First-principles data

tetragonal RuTlCsO₄ [I4̄] / r²SCAN+rVV10 / ab-plane effective electron mass 7.0 m0